Simulation summary

- cubic carbon in Fd$\bar{3}$m, nearest-neighbor O$_\text{C}$–S$_\text{C}$ pair, most stable geometry for each charge state: HSE06 lowest eigenvalue of the elastic dipole tensor in charge state +1, with the Fermi level at the VBM (positive for lattice expansion) 18.1 eV, middle of the three eigenvalues of the elastic dipole P, charge state q = +1, Fermi level pinned at the VBM, P > 0 for expansion 31.3 eV, largest principal value of the elastic dipole tensor in charge state +1 with the Fermi level at the VBM (positive for lattice expansion) 49.8 eV
- α-aluminium oxide, nearest-neighbor Zn$_\text{Al}$–H$_\text{i}$ pair, most stable geometry for each charge state: HSEsol (remark: the supercell may bias an open shell's anisotropy; not checked against measurements) lowest eigenvalue of the elastic dipole tensor in charge state +1, with the Fermi level at the VBM (positive for lattice expansion) 8.4 eV, middle of the three eigenvalues of the elastic dipole P, charge state q = +1, Fermi level pinned at the VBM, P > 0 for expansion 14.1 eV, largest principal value of the elastic dipole tensor in charge state +1 with the Fermi level at the VBM (positive for lattice expansion) 17.8 eV
- monoclinic zirconium oxide in P2$_1$/c, nearest-neighbor F$_\text{O}$–Y$_\text{Zr}$ pair, most stable geometry for each charge state: DD-r2SCAN (remark: the supercell may bias an open shell's anisotropy; unreliable, as a carrier is only weakly bound; not checked against measurements) lowest eigenvalue of the elastic dipole tensor in charge state -1, with the Fermi level at the VBM (positive for lattice expansion) 8.7 eV, middle of the three eigenvalues of the elastic dipole P, charge state q = -1, Fermi level pinned at the VBM, P > 0 for expansion 9.2 eV, largest principal value of the elastic dipole tensor in charge state -1 with the Fermi level at the VBM (positive for lattice expansion) 14.4 eV
- HfZrO4 in Pc, N on O's site next to Sc on Hf's site, an ordered alloy, in its lowest form at each charge: HSE06 (remark: the supercell may bias an open shell's anisotropy; not checked against measurements) lowest eigenvalue of the elastic dipole tensor in charge state +1, with the Fermi level at the VBM (positive for lattice expansion) 0.5 eV, middle of the three eigenvalues of the elastic dipole P, charge state q = +1, Fermi level pinned at the VBM, P > 0 for expansion 6.5 eV, largest principal value of the elastic dipole tensor in charge state +1 with the Fermi level at the VBM (positive for lattice expansion) 12.0 eV
- HfO2 in Pca21, F on O's site next to Zr on Hf's site, in its lowest form at each charge: DD-r2SCAN (remark: the supercell may bias an open shell's anisotropy; not checked against measurements) P$_{min}$ (q = 0), lowest principal value of the elastic dipole tensor P$_{ij}$ (P > 0 for expansion) 1.9 eV, intermediate eigenvalue of the elastic dipole tensor in charge state 0 (positive for lattice expansion) 4.8 eV, maximum eigenvalue of the elastic dipole tensor P$_{ij}$ for q = 0 (positive = expansive) 10.0 eV
- cubic boron nitride, Ag$_\text{i}$ center, in the lowest-energy configuration along its migration path: r²SCAN (remark: not checked against measurements) P$_{min}$ (q = 0), lowest principal value of the elastic dipole tensor P$_{ij}$ (P > 0 for expansion) 43.5 eV, intermediate eigenvalue of the elastic dipole tensor in charge state 0 (positive for lattice expansion) 57.7 eV, maximum eigenvalue of the elastic dipole tensor P$_{ij}$ for q = 0 (positive = expansive) 79.2 eV
- rutile stannic oxide, Tc$_\text{Sn}$ center, most stable geometry for each charge state: HSE06 (remark: the supercell may bias an open shell's anisotropy; not checked against measurements) P$_{min}$ (q = 0), lowest principal value of the elastic dipole tensor P$_{ij}$ (P > 0 for expansion) -4.0 eV, intermediate eigenvalue of the elastic dipole tensor in charge state 0 (positive for lattice expansion) -3.9 eV, maximum eigenvalue of the elastic dipole tensor P$_{ij}$ for q = 0 (positive = expansive) -3.5 eV
- wurtzite GaN in P63mc, Sn on Ga's site next to interstitial N, in its lowest form at each charge: HSE06 (remark: not checked against measurements) P$_{min}$ (q = 0), lowest principal value of the elastic dipole tensor P$_{ij}$ (P > 0 for expansion) 13.4 eV, intermediate eigenvalue of the elastic dipole tensor in charge state 0 (positive for lattice expansion) 22.3 eV, maximum eigenvalue of the elastic dipole tensor P$_{ij}$ for q = 0 (positive = expansive) 23.5 eV